Computed values

Crystal  System  Theory  Remark  Result
a free-standing (111) film of 5 cation layers cut from monoclinic (P21/c) Hf0.5Zr0.5O2  Hf and Zr in alternate planes, in-plane lattice relaxed, with areas as cut, bare  r2SCAN+rVV10  the same calculation in HSE06 missed its lab check; the k-mesh can miss a band edge  ionisation potential from the bulk valence band maximum averaged over the two faces 7.25 eV
free-standing HfO2(111) (cubic P-43m parent phase, thickness of 5 cation layers)  in-plane lattice relaxed, with areas as cut, bare, held to its symmetry  one-shot HSE06 on r2SCAN+rVV10 orbitals and geometries  not checked against measurements; keeps its phase only while its symmetry is held; the k-mesh can miss a band edge  IE (higher-E_vac face) 8.30 eV; IE (lower-E_vac face) 7.71 eV; electron affinity (EA) at the higher-vacuum-level face 2.48 eV; EA (lower-vacuum-level face) 1.89 eV; calculated energy gap (counting any surface states) 5.82 eV
unsupported (101) nanosheet comprising 4 cationic layers of orthorhombic Pca21-ZrO2  polar c axis, F⁻ adsorption on the positive face and F-for-O substitution on the negative face, 1 of each per 37 Å² surface cell  r2SCAN+rVV10  not checked against measurements; the k-mesh can miss a band edge  ionization energy at the positive polar face 6.82 eV; ionisation energy I of the surface with negative bound charge 7.51 eV; χ (P⁺ surface) 2.76 eV; electron affinity (negative polarization face) 3.45 eV; calculated energy gap (counting any surface states) 4.06 eV